Q: What does r²SCAN give for Zr5TiIn4 (P4/mmm)?
A: The ΔEf is -0.3 eV/atom.

Task: estimate the r2SCAN+rVV10 result for Na2HfSnSe4 (No. 10).
Answer: lightness in the CIE L*a*b* color space 67, color coordinate a* -2, color parameter b* 15 and metric chroma C*ab 15

Q: What does r2SCAN shifted to the HSE06 gap give for Ti2Ru3Sb2 (No. 160)?
A: The n(0) is 4.64, the high-frequency dielectric constant ε∞ is 21.5, the n(589 nm) is 6.78, the Δn (long-wavelength limit) is 0.044, the birefringence value (Δn) at λ = 589 nm is 0.186 and the optical absorption edge at 1 μm⁻¹ (direct transitions only) is 1.44 eV.

Q: What does r2SCAN+rVV10 give for C14H16N2O5S (No. 2)?
A: The minimum hydrogen–oxygen bond distance d_min is 1.01 Å, the minimum carbon–hydrogen bond distance d_min is 1.08 Å, the minimum carbon–oxygen bond distance d_min is 1.24 Å, the minimum carbon–nitrogen bond distance d_min is 1.33 Å, the first-neighbor distance r(C–C) is 1.38 Å and the minimum carbon–sulfur bond distance d_min is 1.75 Å.

Q: What does r²SCAN give for Ti2Co3Ge2 (R3m)?
A: The average Bader volume of Ti is 9.6 Å^3, the average Bader volume of Co is 13.1 Å^3 and the average Bader volume of Ge is 16.6 Å^3.

Task: estimate the r2SCAN+U shifted to the HSE06 gap result for K2PbCoO4 (No. 82).
Answer: calculated blueshift of the absorption onset from the bandgap 0.23 eV, optical absorption edge at 10 μm⁻¹ (direct transitions only) 2.36 eV, direct absorption coefficient at 589 nm 6.3 per μm and ideal solar cell efficiency for a 0.5 μm thick absorber with direct absorption only 25.0 %

Q: What does r²SCAN give for Ta2V4C3S3 (No. 15)?
A: The minimum vanadium–carbon bond distance d_min is 2.09 Å, the minimum tantalum–carbon bond distance d_min is 2.12 Å and the minimum vanadium–sulfur bond distance d_min is 2.51 Å.

Q: What does r²SCAN give for BaPaPN4 (No. 11)?
A: The average Bader volume of Ba is 25.4 Å^3, the average Bader volume of Pa is 16.3 Å^3, the average Bader volume of P is 3.5 Å^3 and the average Bader volume of N is 15.9 Å^3.

Q: What does r²SCAN give for perovskite-type CeRh3B?
A: The net spin moment is 0.0 μB/atom.

Task: estimate the r²SCAN result for Ra3Sc2O5F2 (No. 139).
Answer: mh (∥ ab) 1.5 m₀

Q: What does r2SCAN+rVV10 give for CsMgPdCl6 (C2)?
A: The net spin moment is 0.1 μB/atom.

Task: estimate the r2SCAN+U result for iron trifluoride (No. 191).
Answer: average Bader volume of Fe 7.2 Å^3 and average Bader volume of F 15.0 Å^3

Q: What does r²SCAN give for LaAgIn2 (No. 63)?
A: The interband contribution to ε2 at 0.5 eV is 36, the interband contribution to ε2 at 0.75 eV is 26, the interband contribution to ε2 at 1 eV is 23, the interband contribution to ε2 at 1.25 eV is 19, the interband contribution to ε2 at 1.5 eV is 21 and the interband contribution to ε2 at 2 eV is 14.

Q: What does r2SCAN+rVV10 give for HgInPSe (No. 160)?
A: The band center ε_3p − E_VBM of occupied P states is -2.70 eV, the Se 4p orbital occupancy per atom is 4.9 and the band center ε_4p − E_VBM of occupied Se states is -2.50 eV.

Task: estimate the r²SCAN result for TaNb2B6 (No. 191).
Answer: DOS at the Fermi level (SOC included) 0.32 per eV per atom and E_coh (SOC) 7.10 eV/atom

Task: estimate the r²SCAN result for Cu8Au4Ga (No. 25).
Answer: unscreened intraband plasma energy 5.78 eV, smallest principal Drude plasma energy ħω_p 5.14 eV, negative of the ratio of the real to the imaginary part of the permittivity at 633 nm 1.2, percentage of solar radiation absorbed by an opaque slab 23 %, luminous transmittance of a 10 nm thick film 34 % and spectral extent of optical hyperbolicity 0.00 eV

Task: estimate the HSE06 result for Fr2CuBrCl3 (I4mm).
Answer: calculated smallest valence-to-conduction band separation at the same k-point 1.74 eV

Task: estimate the r²SCAN result for yttrium aluminium monoclinic (Y4Al2O9).
Answer: stiffness coefficient c46 3.6 GPa

Q: What does r2SCAN+rVV10 give for PdI2Br (Pmmn)?
A: The mean atomic volume is 30 Å³/atom.

Q: What does r²SCAN give for Sc5Mg2Co2Pd (P4/mbm)?
A: The mean atomic volume is 20 Å³/atom.

Task: estimate the r2SCAN+U result for Ra2ScPuO6 (No. 225).
Answer: net spin moment 0.0 μB/atom

Q: What does r²SCAN give for Ca2YPaO6 (R3)?
A: The electron density-of-states effective mass is 35 m₀, the conduction band effective density of states Nc at 300 K is 5.2e+21 per cm³, the splitting between the lowest and second-lowest conduction bands is 0.53 eV, the effective mass of holes is 2.4 m₀, the mdh* is 5.3 m₀ and the 300 K effective density of valence-band states NV is 3e+20 per cm³.

Q: What does GW (G₀W₀@r2SCAN) give for Li2PdF6 (P42/mnm)?
A: The calculated energy gap is 5.8 eV.

Task: estimate the r²SCAN result for La6Zn5Ga (No. 65).
Answer: λ_dip (reflectance) 620 nm and dip reflectance 59 %